Simulation summary

compound, method, remark, electronic DOS in a window of about ±0.4 eV centered on the Fermi energy [states/eV per atom]
L12 Pt3Cu, HSE06 hybrid DFT, doubtful, 0.547